crystal & symmetry & theory & mean atomic volume [Å^3/atom] \\
\hline
O2 Sc4 Sn3 Y2 & I4/mmm & r²SCAN & 21.1 \\
Co4 Y1 Zn8 & I4/mmm & r²SCAN & 14.0 \\